{"compound": "La₃Y₂NbN₆", "space_group": "C2/m, monoclinic", "method": "DFT-r2SCAN", "reflectance dip wavelength [nm]": 710, "reflectivity at the dip [%]": 8}
{"compound": "HfPtAu₂", "space_group": "Pmmn, orthorhombic", "method": "DFT-r2SCAN", "reflectance dip wavelength [nm]": 740, "reflectivity at the dip [%]": 41}